| formula | space group | system | functional | remark | result |
|---|---|---|---|---|---|
| chalcopyrite-type ZnSiP2 | - | Mn(Si), 1 in 10 | WC | - | net spin moment of the cell 3 μB; largest spin moment on one atom 3.206 μB |
| Ni3YSi2 | P63/mmc, #194 | V(Y)[0], 36-atom cell, from the pure elements | SevenNet-0 (machine-learned potential) | - | defect formation energy 3.32 eV |
| Mg2GeO4 | Fddd, #70 | - | r2SCAN | - | energy of formation -2.44 eV per atom |
| MgCs2Cl4 | I4/mmm, #139 | - | LDA | - | calculated band gap 4.95 eV |
| CuAu3Mg2 | Cmmm, #65 | - | PBEsol | - | bulk modulus 111 GPa |
| TiBaAs2O8 | P-3, #147 | N(O) (4-fold site), 1 in 24 | r2SCAN | - | lattice constant a 5.119 Å; lattice constant c 7.634 Å; mean distance from the doped site to its nearest neighbour 1.755 Å; change in volume per atom 0.361 % |
| InZnHf2 | P4/mmm, #123 | (110) face, 6.4 Å film | HISS | - | calculated band gap 0.00 eV |
| BaAgInP2 | C2/m | (110) surface, 8.1 Å film | HSE12 | doubtful: it includes the strain energy of another functional's geometry | surface energy 0.53 J/m² |